crystal, symmetry, functional, bulk elastic modulus [GPa]
WCu₅, Cmmm, DFT (PBEsol), 193
Pt3ZnGa2, P4/mmm, DFT (PBEsol), 195
CdZn2Se2Te, P3m1, PET-OMAD-S (machine-learned potential), 51
Ga₅PAs₂Sb₂, Imm2, DFT (PBEsol), 63
V₂MoP₃, R32, PET-OMAD-S (machine-learned potential), 192
BaZn3Si, I4mm, PET-MAD-S 1.6 (machine-learned potential), 55
ordered W₀.₅Mo₀.₅Pt, Cmmm, DFT (PBEsol), 314
LaHfNi₂Ge₂, P3̄m1, DFT (PBEsol), 121
PtPd₂Cu, Cmmm, DFT (PBEsol), 218
ordered In₀.₇₅Al₀.₂₅As, I4̄2m, DFT (PBEsol), 60
Sr₂TiGeO₆, Fm3̄m, HISS, 213
Cs2KNaOAt2, Immm, PET-MAD-S 1.6 (machine-learned potential), 11
Ca2Ni3Au, R-3m, PET-OMat-S (machine-learned potential), 94
Nb₂MoRu₄Ir, P4/mmm, MACE-MPA-0 (machine-learned potential), 250
Sr₃Sc₂Cu₂O₅Se₂, I4/mmm, DFT (PBEsol), 96
CaZrPt₂, P4/mmm, DFT (PBEsol), 103